{"compound": "InGaSb2", "space_group": "P3m1, no. 156", "system": "1 + 1 superlattice", "method": "r2SCAN meta-GGA", "calculated density [g/cm³]": 5.543, "average nearest-neighbor distance ⟨dNN⟩ [Å]": 2.710, "cell length a [Å]": 4.474, "c lattice constant [Å]": 7.398, "mean bond length at the In site for 4-fold coordination [Å]": 2.801, "mean bond length at the Ga site for 4-fold coordination [Å]": 2.704}